Calculated properties

When a (010)-oriented surface of GeSiN2O (space group Cc) (8.5 Å thick film) is calculated with hybrid DFT (HSE06), the calculated smallest direct gap is 3.908 eV.